## aqueous cleavage of the Si-H bond of SiH-H on an edge of a ten-atom cage cut from silicon and capped with H, as on a (100) face (a cluster model of silicon) by HF2⁻ with NH4⁺, reactants plus 3 explicit H2O, preformed etchant complex conc. 1 M, associative mechanism
ωB97M-V/SMD//B3LYP-D4 results
remark: this method missed its lab check
electronic complexation energy (reactant complex minus separated reactants): -22.7 kJ mol⁻¹
electronic energy of the first saddle point (Si–F bond making with 2 H transfers) relative to the separated-reactant asymptote: 19.1 kJ mol⁻¹
electronic energy of the intermediate adduct with respect to the isolated reactants: 1.7 kJ mol⁻¹
electronic energy change from the separated reactants to the second transition state, in which the Si–H bond is cleaved and H is transferred: 28.2 kJ mol⁻¹
electronic energy of the exit-channel complex relative to the separated-reactant asymptote: -51.0 kJ mol⁻¹

## neutral hydrolysis in water of the Sc–O bond in the Sc silicate cluster model Sc(OH)2(H2O)–OSi(OH)3, +3 explicit H2O, pure H2O, hydrolysis
ωB97M-V/SMD//B3LYP-D4 results
remark: this method missed its lab check; includes the metal's uptake of water; the metal may hold too few waters; forms with a further bridge, which can be much lower, were left out
electronic complexation energy (reactant complex minus separated reactants): -113.2 kJ mol⁻¹
electronic energy of the Sc–O bond-breaking TS with respect to the isolated reactants: -65.9 kJ mol⁻¹
electronic energy of the exit-channel complex relative to the separated-reactant asymptote: -92.9 kJ mol⁻¹

## aqueous cleavage of the Si-O bond of SiF3-OAl(OH)3⁻ (a cluster model of a silicate of Al) by HF with H3O⁺, reactants plus 3 explicit H2O, preformed etchant complex conc. 1 M, associative mechanism
ωB97M-V/SMD//B3LYP-D4 results
remark: this method missed its lab check; includes the metal's uptake of water; the metal may hold too few waters; forms with a further bridge, which can be much lower, were left out
electronic complexation energy (reactant complex minus separated reactants): -133.9 kJ mol⁻¹
electronic energy of TS1 (Si–F bond formation) relative to the isolated reactants: -119.7 kJ mol⁻¹
ΔE_elec of the first intermediate (adduct) vs. separated reactants: -147.3 kJ mol⁻¹
electronic energy of TS2 (H transfer) relative to the separated reactants: -107.3 kJ mol⁻¹
electronic energy of the second reaction intermediate (adduct) measured from the reactants at infinite separation: -114.8 kJ mol⁻¹
electronic energy at the third saddle point (forming Si···O bond) with the separated reactants taken as zero: -109.8 kJ mol⁻¹

## Si-O bond breaking by F⁻ in the water-solvated Si(CH3)(OH)2-OSiH3 cluster model of a low-dielectric-constant organosilicate, cluster-continuum, 1 added explicit waters, etchant at 1 M, addition–elimination via an adduct
ωB97M-V/SMD//B3LYP-D4 results
remark: this method missed its lab check; with so few waters the separated reactants lie too high, so the etchant seems too reactive
electronic complexation energy (reactant complex minus separated reactants): -62.8 kJ mol⁻¹
electronic energy of TS1 (Si–F bond formation) relative to the isolated reactants: -36.6 kJ mol⁻¹
electronic energy of the intermediate adduct with respect to the isolated reactants: -48.7 kJ mol⁻¹
electronic energy of TS2 (Si-O bond cleavage) relative to the separated reactants: -22.9 kJ mol⁻¹
electronic energy of the exit-channel complex relative to the separated-reactant asymptote: -46.2 kJ mol⁻¹

## the aqueous cleavage of the Si-O bond of Si(CH3)(OH)2-OSi(OH)3 (a cluster model of a low-k organosilicate) by F⁻ with NH4⁺, 3 further explicit waters, etchant at 1 mol/L, its parts already together, associative path
ωB97M-V/SMD//B3LYP-D4 results
remark: this method missed its lab check
electronic complexation energy (reactant complex minus separated reactants): -77.1 kJ mol⁻¹
electronic energy of TS1 (Si–F bond formation) relative to the isolated reactants: -33.2 kJ mol⁻¹
electronic energy of the intermediate adduct with respect to the isolated reactants: -46.6 kJ mol⁻¹
electronic energy of TS2 (Si-O bond cleavage) relative to the separated reactants: -21.9 kJ mol⁻¹
electronic energy of the exit-channel complex relative to the separated-reactant asymptote: -46.6 kJ mol⁻¹

## Zr–O bond cleavage in Zr(OH)3-OZr(OH)3 (ZrO2 cluster model) by HF2⁻ and NH4⁺ in aqueous solution, pathway with the new ligand coordinating to the metal first, 3 additional explicit waters, preformed etchant complex at 1 mol/L
ωB97M-V/SMD//B3LYP-D4 results
remark: this method missed its lab check; includes the metal's uptake of water; the metal may hold too few waters; forms with a further bridge, which can be much lower, were left out
electronic complexation energy (reactant complex minus separated reactants): -155.0 kJ mol⁻¹
electronic energy of TS1 (Zr–F bond formation) relative to the isolated reactants: -145.5 kJ mol⁻¹
electronic energy of the second transition state relative to the separated reactants (Zr-F forms and Zr-O breaks): -178.0 kJ/mol
electronic energy, with respect to the isolated reactants, of the second intermediate with the bond unbroken and a new group other than H2O bound to the metal centre: -239.4 kJ mol⁻¹
ΔE_elec of the third TS (2 H transfers) relative to the isolated reactants: -199.4 kJ mol⁻¹

## OH⁻-induced rupture of the Ge–Ge bond in the model germanium cluster GeH(GeH3)2-GeH3 in water with N(CH3)4⁺ present, direct mechanism with no adduct intermediate, 3 additional explicit waters, preformed etchant complex at 1 mol/L
ωB97M-V/SMD//B3LYP-D4 results
remark: this method missed its lab check
electronic complexation energy (reactant complex minus separated reactants): -33.6 kJ mol⁻¹
electronic energy of the reaction intermediate (bond broken, new group bound to the centre) relative to the isolated reactants: 12.7 kJ mol⁻¹
electronic energy of TS2 (H transfer) relative to the separated reactants: 54.5 kJ mol⁻¹
electronic energy of the exit-channel complex relative to the separated-reactant asymptote: -9.8 kJ mol⁻¹

## Si–O bond scission in SiH(GeH3)2-OH, a molecular model of SiGe, via acidic hydrolysis with H3O⁺ in water, associative attack at 1 molar etchant, with 3 more water molecules included explicitly
ωB97M-V/SMD//B3LYP-D4 results
remark: this method missed its lab check; probably too high, as the hydronium must stay beside the bond
electronic complexation energy (reactant complex minus separated reactants): -37.2 kJ mol⁻¹
electronic energy of TS1 (Si–O bond formation and H transfer) relative to the separated reactants: -5.2 kJ mol⁻¹
electronic energy of the intermediate adduct with respect to the isolated reactants: -15.1 kJ mol⁻¹
ΔE(TS2, Si–O cleavage + H transfer) vs. separated reactants: -4.9 kJ mol⁻¹